First-principles data

Compound	Symmetry	Functional	Remark	Energy of formation [eV/atom]
Ga₂In₂BNP₄	Cm	HSE06 hybrid DFT	-	-0.2
PdRh₂V	P4/mmm	DFT (PBEsol)	-	-0.3
Pb₆GeSn₅	P3m1	DFT-LDA	doubtful: it includes the strain energy of another functional's geometry	0.2
Ta₄TiZr₃Si₄	I4mm	PET-OMat-S (machine-learned potential)	-	-0.6
Zn₄HgCdS₆	P3m1	DFT-LDA	-	-0.7
Al₃NiCoTi	I4/mmm	DFT-LDA	doubtful: it includes the strain energy of another functional's geometry	-0.6
AlRh₄Mg₃	P4/mmm	PET-OMat-S (machine-learned potential)	-	-0.6
SnAg₂MgSe₄	I4̄2m	r2SCAN meta-GGA	-	-0.6
Ga4NP2As	Pmm2	PET-OMAD-S (machine-learned potential)	-	-0.3
Ga₃SbN₃As	P3m1	r2SCAN+SOC	-	-0.3
InTaO₂	R3̄m	DFT (PBEsol)	-	-1.7
monoclinic Nb6C5	C2/m	DFT-LDA	doubtful: it includes the strain energy of another functional's geometry	-0.7
NaPS	P2₁/m	SCAN	-	-0.7
Zn₃HgTe₂S₂	Cm	r2SCAN+D3(BJ)	-	-0.5
Zr₃SeS₂	R32	PET-OMAD-S (machine-learned potential)	-	-1.7
NbIrP	P-62m	vdW-DF3-opt1	-	-0.8
NaKCs₂OAt₂	Immm	DFT (PBEsol)	-	-1.3
InScMg₂	P4/mmm	r2SCAN meta-GGA	-	-0.3
LiNaRbSb	R3m	DFT-LDA	doubtful: it includes the strain energy of another functional's geometry	-0.5
PbSnS2	P21/m	r2SCAN+rVV10	-	-0.6
Mg9CdIn2	P-3m1	DFT (PBEsol)	-	-0.1
GaAl₂Co₂Si	Imma	GAM	-	-0.2
Ti₂K₂F₄Br₃Cl	I4mm	DFT (PBEsol)	-	-2.4
CdCu₂SiSe₂Te₂	Fmm2	DFT-LDA	doubtful: it includes the strain energy of another functional's geometry	-0.1